| formula | symmetry | case | experimental value | functional | result |
|---|---|---|---|---|---|
| Zr3Sn2S8 | C2/m | - | - | r2SCAN meta-GGA | ρ_calc 3.94 g/cm3; E_coh per atom 4.98 eV atom⁻¹ |
| Cu2Pt3Ba | P6/mmm, no. 191 | - | - | DFT-LDA | ρ_calc 13.73 g/cm3; E_hull (compound itself excluded from the hull) -15 meV per atom; D(EF) 0.50 per eV per atom |
| Pt2InTe3 | P-3m1 | - | - | r2SCAN+rVV10 | ρ_calc 9.87 g/cm3; E_hull (compound itself excluded from the hull) -2 meV per atom; E_coh per atom 4.18 eV atom⁻¹; D(EF) 0.26 per eV per atom |
| CdIn26P26Se | F-43m | no spin | - | r2SCAN meta-GGA | ρ_calc 4.73 g/cm3; E_coh per atom 3.23 eV atom⁻¹ |
| Bi8Pd3La4 | P-4m2, no. 115 | - | - | r2SCAN+rVV10 | ρ_calc 9.88 g/cm3; E_hull (compound itself excluded from the hull) 15 meV per atom; E_coh per atom 4.20 eV atom⁻¹; D(EF) 0.64 per eV per atom |
| LiNO2·H2O | P2_1/c, no. 14 | - | LiNO2(H2O) (phase not stated): density = 1.615 g/cm³ (273 K) | r2SCAN+D4 | ρ_calc 1.69 g/cm3; E_hull (compound itself excluded from the hull) 75 meV per atom |
| NbAgRb2Se4 | Fddd, no. 70 | - | - | r2SCAN+rVV10 | ρ_calc 4.52 g/cm3; E_hull (compound itself excluded from the hull) -26 meV per atom; E_coh per atom 3.88 eV atom⁻¹ |
| La2ZnTiO6 | P21/c | - | - | r2SCAN meta-GGA | ρ_calc 6.54 g/cm3; E_hull (compound itself excluded from the hull) -2 meV per atom; E_coh per atom 6.38 eV atom⁻¹ |
| Ga2Mn2S5 | P-3m1, no. 164 | - | density = 3.73 g/cm³ (trigonal) | r2SCAN+U+rVV10 | ρ_calc 3.78 g/cm3; E_hull (compound itself excluded from the hull) 12 meV per atom |
| half-Heusler MnPtSn | F-43m | - | - | r2SCAN meta-GGA | ρ_calc 10.23 g/cm3; E_hull (compound itself excluded from the hull) -18 meV per atom; E_coh per atom 4.59 eV atom⁻¹; D(EF) 0.56 per eV per atom |
| Cu2MgSr2 | Immm, no. 71 | - | - | r2SCAN+rVV10 | ρ_calc 4.16 g/cm3; E_coh per atom 2.80 eV atom⁻¹; D(EF) 0.548 per eV per atom |
| CuRb2F5 | P4/mmm, no. 123 | - | - | r2SCAN meta-GGA | ρ_calc 3.74 g/cm3; E_hull (compound itself excluded from the hull) -25 meV per atom; E_coh per atom 3.67 eV atom⁻¹ |
| Ca16YZr15O48 | P-1 | - | - | r2SCAN0 | ρ_calc 4.64 g/cm3; E_hull (compound itself excluded from the hull) 30 meV per atom |
| TlZnAsO4 | P21 | - | - | r2SCAN meta-GGA | ρ_calc 6.02 g/cm3; E_hull (compound itself excluded from the hull) -31 meV per atom; E_coh per atom 3.97 eV atom⁻¹ |
| CdZnSi2P4 | I-4 | - | - | r2SCAN+rVV10 | ρ_calc 3.73 g/cm3; E_hull (compound itself excluded from the hull) 13 meV per atom; E_coh per atom 3.68 eV atom⁻¹ |
| Ru4MnHf5 | P4/mmm, no. 123 | - | - | r2SCAN meta-GGA | ρ_calc 13.53 g/cm3; E_hull (compound itself excluded from the hull) 28 meV per atom; E_coh per atom 6.71 eV atom⁻¹; D(EF) 0.31 per eV per atom |
| Bi2Sb2Te3Se3 | R3m, no. 160 | - | - | r2SCAN+rVV10 | ρ_calc 6.86 g/cm3; E_hull (compound itself excluded from the hull) 2 meV per atom; E_coh per atom 2.92 eV atom⁻¹ |
| Ga4GeC4 | P63mc | - | - | r2SCAN+rVV10 | ρ_calc 6.04 g/cm3; E_hull (compound itself excluded from the hull) 457 meV per atom; E_coh per atom 4.77 eV atom⁻¹ |
| CrSeBr | Pmmn | - | - | r2SCAN+rVV10 | ρ_calc 4.94 g/cm3; E_hull (compound itself excluded from the hull) 9 meV per atom; E_coh per atom 3.59 eV atom⁻¹ |
| WRu3 | P-6m2 | - | - | r2SCAN+rVV10 | ρ_calc 14.43 g/cm3; E_hull (compound itself excluded from the hull) 132 meV per atom; E_coh per atom 7.04 eV atom⁻¹; D(EF) 0.96 per eV per atom |
| ordered GaSb0.75As0.25 | I-42m, no. 121 | - | - | r2SCAN meta-GGA | ρ_calc 5.49 g/cm3; E_hull (compound itself excluded from the hull) 15 meV per atom; E_coh per atom 3.01 eV atom⁻¹ |
| Sc2MgC | R-3m | - | - | r2SCAN meta-GGA | ρ_calc 2.72 g/cm3; E_coh per atom 4.80 eV atom⁻¹; D(EF) 0.364 per eV per atom |
| InGeSe3 | P-31m, no. 162 | - | - | r2SCAN meta-GGA | ρ_calc 5.24 g/cm3; E_hull (compound itself excluded from the hull) -31 meV per atom; E_coh per atom 3.29 eV atom⁻¹ |
| Cr5Te4Se4 | C2/m, no. 12 | - | - | r2SCAN meta-GGA | ρ_calc 6.06 g/cm3; E_hull (compound itself excluded from the hull) 31 meV per atom; E_coh per atom 3.42 eV atom⁻¹; D(EF) 0.26 per eV per atom |